DFT results

We ran r2SCAN on PtIrSi2 (#31) ((001) in-plane biaxial strain of +1%) and found that its density of states within about 0.2 eV of the Fermi level is 0.125 states/eV per atom.
When AgAlTe2 (R3m) is calculated with r2SCAN, the density of states within about 0.2 eV of the Fermi level is 0.350 states/eV per atom and the mean Fermi velocity is 6.499 10⁵ m/s.
We ran vdW-DF-C09 on CoCu (Cmmm) and found that its density of states within about 0.2 eV of the Fermi level is 1.044 states/eV per atom, its mean Fermi velocity is 3.102 10⁵ m/s, its spin polarisation near the Fermi level is -65.66 % and its largest spin moment on one atom is 1.516 μB.
We ran PBE on RhNi (#166) and found that its density of states within about 0.2 eV of the Fermi level is 1.708 states/eV per atom, its mean Fermi velocity is 3.212 10⁵ m/s, its spin polarisation near the Fermi level is -20.87 % and its largest spin moment on one atom is 0.714 μB.
We ran PBE+D3(BJ) on Sb2Se2Te (R3m) (on the lattice of Ga2Se2Te) and found that its density of states within about 0.2 eV of the Fermi level is 0.222 states/eV per atom.
When NaCl-type LaS is calculated with PW91, the density of states within about 0.2 eV of the Fermi level is 0.577 states/eV per atom, the mean Fermi velocity is 7.000 10⁵ m/s, the shear modulus (Hill average) is 39.60 GPa, the Young's modulus (Hill average) is 102.0 GPa, the elastic constant C11 is 192.4 GPa and the elastic constant C12 is 24.17 GPa.
When Ge5C3 (Cm) is calculated with LDA, the density of states within about 0.2 eV of the Fermi level is 0.119 states/eV per atom.
When LiNbS3 (#167) is calculated with r2SCAN (remark: doubtful), the density of states within about 0.2 eV of the Fermi level is 0.060 states/eV per atom.
When BaSrMgReO6 (F-43m) (+0.75% uniaxial strain along [001]) is calculated with PBE, the density of states within about 0.2 eV of the Fermi level is 0.392 states/eV per atom, the spin polarisation near the Fermi level is 78.38 %, the largest spin moment on one atom is 0.727 μB, the energy relative to the unstrained cell is 0.295 meV/atom and the uniaxial stress, positive in tension is 1.133 GPa.
When AuIn4 (C2/m) is calculated with PBEsol, the density of states within about 0.2 eV of the Fermi level is 0.394 states/eV per atom.
When GeSiCSn (Cm) (+3% biaxial strain in the (001) plane) is calculated with LAK, the density of states within about 0.2 eV of the Fermi level is 0.037 states/eV per atom.
When tetragonal WSi2 (#139) is calculated with PBE, the density of states within about 0.2 eV of the Fermi level is 0.084 states/eV per atom.